Computed values

r2SCAN+rVV10 predicts that a Se vacancy plus one O atom near the interface of amorphous Al2O3 on monolayer WSe2 (at a depth of 1.6 Å in single-layer WSe2 from interface 1) (remark: one site in one model; includes a wider rearrangement of the stack; an unsure charge correction; not checked against measurements) has an energy released on binding a free O atom, with the defect in charge state -2 both before and after of 7.57 eV and an Eb relative to an isolated O atom (positive if bound), EF at the conduction-band minimum of monolayer WSe2 of 7.31 eV.
HISS gives an N vacancy with added O near the interface of HfO2 on GaN(0001) (1.5 Å into the GaN from interface 1, the Ga face, (0001), of GaN against HfO2) (remark: one site in one model; its depth differs with its charge; not checked against measurements) an energy released on binding a free O atom, with the defect in charge state -1 both before and after of 7.43 eV.